First-principles data

| Compound | Space group | Case | Method | Remark | Result |
|---|---|---|---|---|---|
| rutile NbO2 | P42/mnm | r2SCAN structure | DFT-PBEsol | the lattice has imaginary phonons at 295 K in one or more functionals | areal ballistic conductance for transport normal to the (001) plane 0.973 ×10¹⁵ S/m²; areal ballistic conductance for transport normal to the (100) plane 0.504 ×10¹⁵ S/m²; areal ballistic conductance for transport normal to the (110) plane 0.466 ×10¹⁵ S/m²; areal ballistic conductance for transport normal to the (101) plane 0.900 ×10¹⁵ S/m²; areal ballistic conductance for transport normal to the (111) plane 0.847 ×10¹⁵ S/m² |
| Ga1 Ni2 Y2 | Immm | structure optimized with r2SCAN, axes chosen so that c > b > a | r2SCAN with spin–orbit coupling | - | areal ballistic conductance for transport normal to the (001) plane 0.505 ×10¹⁵ S/m²; areal ballistic conductance for transport normal to the (100) plane 0.596 ×10¹⁵ S/m²; areal ballistic conductance for transport normal to the (010) plane 0.337 ×10¹⁵ S/m²; areal ballistic conductance for transport normal to the (110) plane 0.541 ×10¹⁵ S/m²; areal ballistic conductance for transport normal to the (101) plane 0.614 ×10¹⁵ S/m²; areal ballistic conductance for transport normal to the (011) plane 0.398 ×10¹⁵ S/m² |
| Ir3 Li1 | Imm2 | r²SCAN meta-GGA geometry, axes labelled b, c, a from longest to shortest | r2SCAN with spin–orbit coupling | - | areal ballistic conductance for transport normal to the (111) plane 1.02 ×10¹⁵ S/m² |
| γ-CuBe | - | - | DFT-PBEsol | not checked against measurements | areal ballistic conductance for transport normal to the (001) plane 1.15 ×10¹⁵ S/m²; areal ballistic conductance for transport normal to the (110) plane 1.17 ×10¹⁵ S/m²; areal ballistic conductance for transport normal to the (111) plane 1.23 ×10¹⁵ S/m²; direction-averaged specific Sharvin conductance 1.19 ×10¹⁵ S/m² |
| 3R-Ta₂CS₂ | - | cell and coordinates from the r²SCAN meta-GGA | DFT-PBEsol | without dispersion, so weakly bound layers or chains may lie too far apart | areal ballistic conductance for transport normal to the (0001) plane 0.105 ×10¹⁵ S/m²; areal ballistic conductance for transport normal to the (10-10) plane 0.460 ×10¹⁵ S/m²; areal ballistic conductance for transport normal to the (11-20) plane 0.464 ×10¹⁵ S/m²; areal ballistic conductance for transport normal to the (10-11) plane 0.459 ×10¹⁵ S/m² |
| Li2 Si1 Zn1 | P6₃/mmc | cell and coordinates from the r²SCAN meta-GGA | LAK | - | areal ballistic conductance for transport normal to the (0001) plane 0.0650 ×10¹⁵ S/m²; areal ballistic conductance for transport normal to the (10-10) plane 0.180 ×10¹⁵ S/m²; areal ballistic conductance for transport normal to the (11-20) plane 0.179 ×10¹⁵ S/m²; areal ballistic conductance for transport normal to the (10-11) plane 0.168 ×10¹⁵ S/m² |
| tetragonal WSi₂ | - | - | r2SCAN with spin–orbit coupling | not checked against measurements | areal ballistic conductance for transport normal to the (001) plane 0.133 ×10¹⁵ S/m²; areal ballistic conductance for transport normal to the (100) plane 0.125 ×10¹⁵ S/m²; areal ballistic conductance for transport normal to the (110) plane 0.127 ×10¹⁵ S/m²; areal ballistic conductance for transport normal to the (101) plane 0.141 ×10¹⁵ S/m²; areal ballistic conductance for transport normal to the (111) plane 0.135 ×10¹⁵ S/m²; direction-averaged specific Sharvin conductance 0.142 ×10¹⁵ S/m² |
| Ge2 Ir1 Y1 | Immm | structure optimized with r2SCAN, axes chosen so that c > b > a | LAK | - | areal ballistic conductance for transport normal to the (111) plane 0.394 ×10¹⁵ S/m² |
| SrSnP | P4/nmm | r2SCAN structure | LAK | without dispersion, so weakly bound layers or chains may lie too far apart | areal ballistic conductance for transport normal to the (001) plane 0.134 ×10¹⁵ S/m²; areal ballistic conductance for transport normal to the (100) plane 0.350 ×10¹⁵ S/m²; areal ballistic conductance for transport normal to the (110) plane 0.325 ×10¹⁵ S/m²; areal ballistic conductance for transport normal to the (101) plane 0.320 ×10¹⁵ S/m²; areal ballistic conductance for transport normal to the (111) plane 0.311 ×10¹⁵ S/m² |
| Br3 Ga1 La3 | Pm-3m | cell and coordinates from the r²SCAN meta-GGA | DFT-r2SCAN | without dispersion, so weakly bound layers or chains may lie too far apart | areal ballistic conductance for transport normal to the (001) plane 0.160 ×10¹⁵ S/m²; areal ballistic conductance for transport normal to the (110) plane 0.158 ×10¹⁵ S/m²; areal ballistic conductance for transport normal to the (111) plane 0.158 ×10¹⁵ S/m² |
| B33 ZrPd | - | r²SCAN meta-GGA geometry, axes labelled b, c, a from longest to shortest | DFT-HSE06 | the lattice has imaginary phonons at 295 K in one or more functionals | areal ballistic conductance for transport normal to the (001) plane 0.340 ×10¹⁵ S/m²; areal ballistic conductance for transport normal to the (100) plane 0.452 ×10¹⁵ S/m²; areal ballistic conductance for transport normal to the (010) plane 0.391 ×10¹⁵ S/m²; areal ballistic conductance for transport normal to the (110) plane 0.450 ×10¹⁵ S/m²; areal ballistic conductance for transport normal to the (101) plane 0.441 ×10¹⁵ S/m²; areal ballistic conductance for transport normal to the (011) plane 0.350 ×10¹⁵ S/m² |
| B2 Co2 Y1 | I4/mmm | - | DFT-PBEsol | not checked against measurements | areal ballistic conductance for transport normal to the (001) plane 0.715 ×10¹⁵ S/m²; areal ballistic conductance for transport normal to the (100) plane 0.438 ×10¹⁵ S/m²; areal ballistic conductance for transport normal to the (110) plane 0.488 ×10¹⁵ S/m²; areal ballistic conductance for transport normal to the (101) plane 0.499 ×10¹⁵ S/m²; areal ballistic conductance for transport normal to the (111) plane 0.497 ×10¹⁵ S/m²; direction-averaged specific Sharvin conductance 0.548 ×10¹⁵ S/m² |